Simulation summary

gas-phase dissociative electron attachment e⁻ + Mo(EtCp)(CO)(NO) → Mo(CO)(NO) + EtCp⁻
functional: r2SCAN-D4//ωB97X-D3(BJ)
remark: not checked against measurements; the double hybrid and the other functionals disagree; a ground state's spin is unsure
thermochemical threshold energy at 0 K: 2.74 eV